When A15 Cr3Rh in Pm-3n is calculated with revTPSS, the density of states within about 0.4 eV of the Fermi level is 1.435 states/eV per atom. We ran TM on Ta7Mo in I4/mmm and found that its calculated band gap is 0.0 eV. When the (11-20) Nb2CuCS2 surface in P3m1 (6.6 Å thin film) is calculated with DFT (r2SCAN), the density of states within about 0.2 eV of the Fermi level is 0.270 states/eV per atom. We ran optB88-vdW on a neutral vacant Sb site in Zr5RuSb3 in P63/mcm (supercell of 36 atoms) and found that its density of states within about 0.4 eV of the Fermi level is 0.786 states/eV per atom. We ran HISS on the (1 0 0) CrFe2Pd8 surface in C2/m (13.2 Å thin film) (remark: not the ground state; doubtful: the run may have ended in a false, metastable or unconverged electronic or spin state) and found that its density of states within about 0.2 eV of the Fermi level is 0.235 states/eV per atom, its spin polarisation near the Fermi level is -23.33 % and its largest spin moment on one atom is 3.656 μB. We ran mBEEF on V substituting for Ge in α-quartz GeO2 in P3121 (1 in 9) and found that its net spin moment of the cell is 1 μB and its largest spin moment on one atom is 0.987 μB. We ran DFT (LDA) on the (001) surface of ZrGe in Pnma (10.7 Å film) (remark: doubtful: it includes the strain energy of another functional's geometry) and found that its surface energy is 1.6 J/m². We ran hybrid DFT (HSE06) on MgTi in P4/nmm and found that its density of states within about 0.4 eV of the Fermi level is 0.449 states/eV per atom.